First-principles data

When the (110) surface of Mn2NiAl3 (P4/mmm) (3.9 Å film) is calculated with WC, the net magnetic moment is 1.15 μB/atom.
When Sc substituting for Mo (site 2 of 4) in Mo4SSeTe6 (P1) (1 in 16) is calculated with rVV10 (remark: doubtful: it relaxed to a cell whose proportions differ from the given one's by over 8%), the net spin moment of the cell is 0.709 μB and the largest spin moment on one atom is 0.194 μB.
We ran PBEsol on calcium manganese iron carbide (CaMnFeC<sub>2</sub>) (Fdd2) and found that its volume is 11.1 Å³/atom.
When the (11-20) surface plane of Ba-Zn-Al compound BaZnAl<sub>2</sub> (R-3m) (6.5 Å thin film) is calculated with HSE06, the calculated band gap is 0.00 eV.
We ran HSE06 on a neutral vanadium-on-Pd antisite defect in titanium vanadium palladium silicide (Ti<sub>3</sub>VPdSi<sub>3</sub>) (Pm) (32-site supercell, all Δμ = 0 relative to the elemental phases) (remark: doubtful: it includes the strain energy of another functional's geometry) and found that its formation energy is -0.27 eV.
We ran r2SCAN on the Rh-Al-In compound RhAlIn<sub>2</sub> (Pnma) and found that its formation energy is -0.36 eV/atom.
When the (110) surface of HfZrMoZn (F-43m) (7.0 Å film) is calculated with HSEsol+SOC, the density of states within about 0.2 eV of the Fermi level is 0.742 states/eV per atom.
When the (010) surface of GaAl2P2Sb (Cm) (4.0 Å film) is calculated with PBEsol, the ionization energy is 5.56 eV.
When the Sc-Ru-Cu compound Sc<sub>8</sub>RuCu<sub>2</sub> (C2/m) is calculated with r2SCAN, the shortest distance between two atoms is 2.567 Å.
When a neutral Y vacancy defect (Vac<sub>Y</sub>) (site 1 of 2) in calcium yttrium hafnium arsenide (CaY<sub>2</sub>HfAs<sub>4</sub>) (P2/m) (periodic cell with 32 atoms) is calculated with PBEsol, the density of states within about 0.4 eV of the Fermi level is 0.311 states/eV per atom.
When Sc<sub>6</sub>Ge<sub>2</sub>PS<sub>3</sub> (C2/m) is calculated with r2SCAN, the lattice constant a is 16.50 Å, the lattice constant b is 3.767 Å and the lattice constant c is 7.583 Å.
When HfTaS2Te2 (P3m1) is calculated with TM, the density of states within about 0.4 eV of the Fermi level is 0.450 states/eV per atom.
When silver gold gallium antimonide (Ag<sub>2</sub>Au<sub>6</sub>Ga<sub>2</sub>Sb) (Cm) is calculated with PBEsol, the formation energy is -0.07 eV/atom.
We ran PET-OMat-S (machine-learned potential) on the Ba-Sn-Bi compound Ba<sub>4</sub>Sn<sub>2</sub>Bi<sub>5</sub> (P2/m) and found that its shear modulus (Hill average) is 11.73 GPa, its Young's modulus (Hill average) is 31.04 GPa, its Poisson's ratio (Hill average) is 0.323, its longitudinal speed of sound in a polycrystal is 2.518 km/s, its transverse speed of sound in a polycrystal is 1.287 km/s and its elastic Debye temperature is 126.5 K.
We ran HSE06 on a Se substitutional on O (Se<sub>O</sub>) (next to 1 Ge and 1 Hf) in HfSr<sub>3</sub>Ge<sub>2</sub>O<sub>9</sub> (P-3m1) (1-in-27 replacement) (remark: doubtful) and found that its substitution energy is 5.69 eV.
When the Mg-Y-Pd-Al compound Mg<sub>2</sub>YPd<sub>4</sub>Al (R-3m) is calculated with optB88-vdW, the calculated band gap is 0.00 eV.
When a neutral Fe-on-Ga antisite in MnRuFeGa (R3m) (32-atom cell, from the pure elements) is calculated with PBEsol (remark: doubtful), the formation energy is 1.44 eV.
We ran v2-sregTM on a neutral Al-on-Li antisite defect (Al<sub>Li</sub>) in Li-Mo-Os-Al compound LiMoOsAl (F-43m) (periodic cell with 32 atoms) and found that its density of states within about 0.4 eV of the Fermi level is 0.307 states/eV per atom.
We ran PBEsol on a neutral Te vacancy (site 1 of 3) in Sn4BiTe5 (R-3m) (30-atom cell, from the pure elements) (remark: doubtful: it relaxed to a cell whose proportions differ from the given one's by over 8%) and found that its formation energy is 1.36 eV.
We ran HISS on the (010) surface of Pb3SeTe2 (C2/c) (6.7 Å film) and found that its calculated band gap is 0.25 eV.
When Sr2HfAlO6 (Fm-3m) is calculated with HSEsol, the density of states within about 0.4 eV of the Fermi level is 0.368 states/eV per atom.
When the (100) surface plane of Zr-Ti-In compound ZrTi<sub>2</sub>In<sub>5</sub> (I4/mmm) (4.3 Å thin film) is calculated with HSE06 (remark: doubtful: it includes the strain energy of another functional's geometry), the surface energy is 1.31 J/m2.
We ran HSEsol on the (110) surface plane of Mg-Sc-Zn compound Mg<sub>2</sub>ScZn (P4mm) (17.8 Å thin film) and found that its work function is 3.55 eV.
We ran r2SCAN on Ir2AuZn3 (Cmmm) and found that its density of states within about 0.4 eV of the Fermi level is 0.210 states/eV per atom.
When the (010) AlIn<sub>2</sub>NiIr<sub>2</sub>Ti<sub>3</sub> surface (Amm2) (6.3 Å thin film) is calculated with r2SCAN-L, the density of states within about 0.2 eV of the Fermi level is 1.075 states/eV per atom.
When a Hg substitutional on Zn (Hg<sub>Zn</sub>) (next to 8 Pt and 4 Zn) in Pt-Zn compound Pt<sub>5</sub>Zn<sub>3</sub> (Cmmm) (x_Hg = 16.7%) is calculated with WC, the density of states within about 0.4 eV of the Fermi level is 0.554 states/eV per atom.
When a Hg substitutional on Ga (Hg<sub>Ga</sub>) (site 2 of 3) in Al<sub>5</sub>Ga<sub>3</sub>As<sub>7</sub>Sb (Cm) (1-in-6 replacement) is calculated with AK13, the calculated widest gap near the Fermi level is 1.490 eV and the calculated gap between filled and empty levels is 0.000 eV.
When the (110) surface plane of tantalum molybdenum nitride (Ta<sub>2</sub>MoN<sub>3</sub>) (Pmc2<sub>1</sub>) (8.2 Å thin film) is calculated with HISS (remark: doubtful: it includes the strain energy of another functional's geometry), the surface energy is 2.40 J/m2.
When MgZnPbMnO6 (R3) is calculated with PBEsol+SOC, the calculated band gap is 0.78 eV.
When a sheet of NbCrS5 (P21/m) (2 layers) is calculated with HISS, the density of states within about 0.2 eV of the Fermi level is 0.109 states/eV per atom, the spin polarisation near the Fermi level is 88.76 % and the largest spin moment on one atom is 2.919 μB.
We ran r2SCAN+D3(BJ) on a P substitutional on O (P<sub>O</sub>) in AsOF (P2<sub>1</sub>/c) (x_P = 12.5%) (remark: doubtful) and found that its lattice constant a is 5.164 Å and its lattice constant c is 9.199 Å.
When a Pd substitutional on Ni (Pd<sub>Ni</sub>) (next to 6 Fe and 6 Ni) in Fe-Ni compound Fe<sub>2</sub>Ni<sub>7</sub> (P-31m) (1-in-21 replacement) is calculated with r2SCAN, the density of states within about 0.4 eV of the Fermi level is 0.878 states/eV per atom, the spin polarisation near the Fermi level is -66.99 %, the net spin moment of the cell is 31.85 μB and the largest spin moment on one atom is 3.028 μB.